First-principles data

formula & space group & case & theory & remark & initial-state Se 3d BE shift vs. pristine bulk (one atom, 1.5 Å from defect center) [eV] & initial-state Zn 2p BE shift vs. pristine bulk (one atom, 2.1 Å from defect center) [eV] & Zn 2p binding-energy shift from the defect-free crystal in the initial-state approximation (average of 3 atoms 3.2 Å from the defect center) [eV] & initial-state Se 3d BE shift vs. pristine bulk (one atom, 3.2 Å from defect center) [eV] & Se 3d binding-energy shift from the defect-free crystal in the initial-state approximation (average of 2 atoms 3.3 Å from the defect center) [eV] & Se 3d binding-energy shift from the defect-free crystal in the initial-state approximation (average of 6 atoms 4.2 Å from the defect center) [eV] \\
\hline
zinc-blende ZnSe & #216 & $\mathrm{H_{i}}$, charge +1 & r²SCAN & such values missed their lab check, which had only other elements & 1.26 & 1.02 & 0.48 & 0.51 & 0.51 & 0.35 \\